First-principles data

Q: What does BEEF-vdW give for Cs2Pb2Cl5Br (Amm2)?
A: The hole mass (harmonic mean over directions) is 0.311 m_e.

Q: What does DFT (PBEsol) give for Ra3Sr3SO5 (Cm) (remark: doubtful)?
A: The hole mass (harmonic mean over directions) is 1.471 m_e.